First-principles data

We ran GGA-PBEsol on trigonal SnCdPbTe3 (space group P3m1) (biaxially strained by +3.6% in the (0001) plane) and found that its cell volume per atom is 31.2 Å^3/atom.
We ran r²SCAN on TaHf7 (space group I4/mmm) and found that its cell volume per atom is 21.6 Å^3/atom.
We ran GGA-PBEsol on orthorhombic RuFe2Sc3Si3 (space group Amm2) and found that its cell volume per atom is 14.4 Å^3/atom.
When hexagonal ScBr2I (space group P6_3/mmc) is calculated with PET-OMat-S (machine-learned potential), the cell volume per atom is 33.7 Å^3/atom.